formula, system, theory, remark, EB(Zr 3d5/2) − EB(substrate Zr 3d5/2) [eV]
hydroxylated monoclinic ZrO2(-111) surface (4.5 bridging OH/nm²), "surface Zr atom (bonded to 6 O, and to Cl of the adsorbate; 1.5 Å below the adsorbate-free surface's top heavy atom) beside reacted SiMe3Cl (split into C3H9Si (on O) and Cl (on Zr)), at a coverage of 0.75/nm²", HSE06 ΔSCF on r²SCAN+rVV10 geometries, "its lab check passed, but had no case like this; other products may be lower; less sure for a transition metal in a compound", -0.29